Simulation summary

| Crystal | System | Theory | WF [eV] |
|---|---|---|---|
| TiSe2 | sheet | PBEsol | 5.41 |